Calculations on an H atom (of a hydroxyl; nearest O at 0.984 and 1.97 Å; its O has Zn at 1.96 Å (which has 3 O), Zn at 2.16 Å (5 O), In at 2.22 Å (3 O)) at interstitial H (charge -1; as a hydroxyl; nearest metals Zn at 2.3 Å, Zn at 2.6 Å, In at 2.9 Å, In at 3.0 Å and In at 3.3 Å) in amorphous InGaZnO4 of low density (5.24 g/cm³) with HSE06 on r2SCAN geometries (remark: such values missed their lab check, which had only other elements; a learned potential made the glass; metals trap two of the electrons, and in HSE06 such forms are almost never as stable as charge +1) yield a ²H NMR quadrupolar coupling parameter C_Q of 0.246 MHz and a η_Q of 0.03.